First-principles data

crystal, symmetry, case, functional, remark, result
beta-silicon nitride, "P63/m, no. 176", "nearest-neighbor H_i–P_Si pair, total magnetic moment 0 μB for q = +2 and 1 μB for q = +1, metastable configuration at q = +1", HSE06 hybrid DFT, one charge is never the lowest (negative U); the pair isn't bound at some charges; such values missed their lab check, "relaxation energy in charge state +2, from the equilibrium geometry of charge state +1 1.92 eV; mean number of phonons emitted (Huang–Rhys factor) on relaxing in charge state +2 from the charge +1 geometry 31; effective harmonic phonon energy of the q = +2 potential energy curve in the +2/+1 configuration coordinate diagram 57 meV; effective harmonic phonon energy of the q = +1 potential energy curve in the +2/+1 configuration coordinate diagram 50 meV; photoluminescence linewidth at 0 K for recombination of a valence-band hole with the defect in charge state +1 0.82 eV"
a parallel bilayer of GaS on H-MoTe2 in AbA CaaC stacking, -, "sites lettered from the bottom, anions in capitals, strained to a common lattice", rev-vdW-DF2, not checked against measurements, electrostatic potential jump from the vacuum below to the vacuum above 37.9 mV; interlayer shear frequency ωS in the rigid-layer model 13.7 cm⁻¹; layer-breathing mode (LBM) frequency for rigid layers 26.8 cm⁻¹
the reaction SiHOCH3* → SiOCH3* + H* on Si-terminated NbSi2(10-12), -, -, harmonic transition-state theory on rev-vdW-DF2, this method missed its lab check on barriers; the surface itself rearranges, log10 k_fwd (s⁻¹) at 200 °C 12.8; log10 k_fwd (s⁻¹) at 300 °C 12.9; log10 k_fwd (s⁻¹) at 400 °C 12.9
reaction Ru(C2H5)Cp(CO)2* → Ru(cyclo[CCHCHCHCH])(C2H5)(CO)2* + H* on Ru(0001) precovered with 7.5 H per nm², -, 1.59 nm² surface supercell, r2SCAN+rVV10//rev-vdW-DF2, the same calculation in rev-vdW-DF2 missed its lab check on clean surfaces' barriers, "energy barrier for the surface reaction from the adsorbed initial state 0.16 eV; energy of the activated complex relative to the reactant in the gas phase -2.92 eV; TS energy shift, covered minus clean surface, gas-referenced 0.25 eV"
"In- and Nb-codoped o-ZrO2 (Pca2₁), In at 6.25% and Nb at 6.25% of the cation sublattice", -, "zero stress, one Zr28In2Nb2O64 special quasirandom structure (SQS)", HSE06 hybrid DFT, not checked against measurements, theoretical electronic band gap (counting any defect levels) 4.79 eV
cubic gallium arsenide, "F-43m, no. 216", "manganese on the gallium sublattice at the Ga-core 30° Shockley partial dislocation, Burgers vector 1/6⟨112⟩, line along ⟨110⟩, glide plane (111), core structure: glide set, with its core atoms paired along the line, one defect per 16.0 Å of line", HSE06 on r2SCAN geometries, "the same calculation in r2SCAN missed its lab check in Si; includes the potential of a charged line, which depends on the cell", "dislocation binding energy of the defect with charge -1, positive if attractive 0.19 eV; dislocation binding energy of the defect with charge +1, positive if attractive 1.43 eV"
amorphous In-Ga-Zn oxide (In:Ga:Zn = 4:1:1), -, "In atom (bonded to 6 O; 3.66 Å from the defect) at an O vacancy holding one H (charge -1; as H on metal; the missing O was bonded to 3 In and 1 Zn; nearest metals Zn at 1.6 Å, In at 2.1 Å, In at 2.2 Å, In at 3.6 Å and In at 3.7 Å)", r2SCAN meta-GGA, "such values missed their lab check, which had only other elements; a learned potential made the glass; it may ionize in a larger cell; metals trap two of the electrons, and in HSE06 such forms are almost never as stable as charge +1; includes a lasting rearrangement of the glass; the sign means little, as η is near 1", nuclear quadrupole interaction constant C_Q(¹¹⁵In) 141 MHz; EFG asymmetry parameter η 1
amorphous SiO2 with 4.1 OH per nm², -, "reaction [C4H9O3P]H* + Hf(MeCp)2Me(OMe) → [C4H9O3P]Hf(MeCp)2(OMe)* + CH4 (Hf(MeCp)2Me(OMe) = methoxo(methyl)bis(methylcyclopentadienyl)hafnium) at a full inhibitor layer of butylphosphonic acid (bound by BuPO3H2 + OH* → PC4H10O3* + H2O; 3.4 per nm²), less one molecule per cell,, 1.45 nm² cell", rev-vdW-DF2//r2SCAN+rVV10, not checked against measurements; one patch of a glass that a learned potential made; the slab has a lower form, ΔEr for forming the adsorbed products from the non-interacting reactants -2.06 eV; ΔEr for non-interacting reactants going to non-interacting products -1.90 eV
single-layer WS2 with an amorphous HfO2 overlayer, -, Hf atom (bonded to 6 O at 1.95 to 2.43 Å; 2.0 Å from the defect's centre; 2.2 Å into the amorphous HfO2 from the interface) at an O dangling bond (backed by two Hf) (charge -1; 1.2 Å into the amorphous HfO2 from the interface) in a stack, HSE06 on HSE06+D3(BJ) geometries, one small model of the interface, "hafnium partial atomic charge (IAO scheme, ground state) 1.55 e"
amorphous InGaZnO4, -, "Ga atom (bonded to 4 O; 2.47 Å from the defect) at interstitial H (charge +1; as a hydroxyl; nearest metals In at 2.5 Å, Ga at 2.5 Å, Zn at 2.5 Å, In at 2.5 Å and In at 3.0 Å)", HSE06 on r2SCAN geometries, such values missed their lab check; a learned potential made the glass, gallium-71 quadrupolar coupling C_Q 28.0 MHz
Ca-substituted perovskite SrTiO3 (4 Ca on Sr sites per 8 formula units), -, "one quasi-random cell, (001) film at -2% biaxial strain, space group P42mc, pseudocubic axes a ≤ b", r2SCAN+rVV10, not checked against measurements; the perovskite cell's tilts and polarity may come from its cation order; for one orientation of the dopants, average cation–anion–cation bond angle between linked octahedra 160.8 °
gaseous MeCN, -, name: acetonitrile, binary-encounter-Bethe (BEB) theory on Hartree-Fock orbitals with an ωB97M-V threshold, not checked against measurements, electron energy at which the ionization cross section peaks 82 eV